Co3Ni3Sn4S4 (space group Cm)
functional: r2SCAN
E_form: -0.33 eV atom⁻¹

Sn2Pt2S7Se (space group Cm), sheet, 1 layer
functional: PBE+D3(BJ)
E_form: -0.40 eV atom⁻¹

WIrO4 (space group Cmmm)
functional: BLYP
remark: doubtful: it includes the strain energy of another functional's geometry
E_form: -1.54 eV atom⁻¹

Hf3TiO8 (space group I-42m)
functional: SevenNet-0 (machine-learned potential)
E_form: -3.43 eV atom⁻¹

Sr2CdSi2O7 (space group P-421m)
functional: RPBE
remark: doubtful: it includes the strain energy of another functional's geometry
E_form: -2.47 eV atom⁻¹

B19 WIr
functional: LDA
remark: doubtful: it includes the strain energy of another functional's geometry
E_form: -0.31 eV atom⁻¹

Ti3MoN2 (space group Imm2)
functional: optB88-vdW
remark: doubtful: it includes the strain energy of another functional's geometry
E_form: -1.22 eV atom⁻¹

Al10Ga2C3 (space group C2)
functional: PBE+D3
remark: doubtful: it includes the strain energy of another functional's geometry
E_form: 0.30 eV atom⁻¹

LuYO3 (space group C2/m)
functional: TPSS
remark: doubtful: it includes the strain energy of another functional's geometry
E_form: -3.63 eV atom⁻¹

YGaAl2O6 (space group R32)
functional: AM05
remark: doubtful: it includes the strain energy of another functional's geometry
E_form: -2.70 eV atom⁻¹

Si5CGe4 (space group R3m)
functional: PBEsol
E_form: 0.23 eV atom⁻¹

AuAg3 (space group C2/m)
functional: PBE
remark: doubtful: it includes the strain energy of another functional's geometry
E_form: 0.03 eV atom⁻¹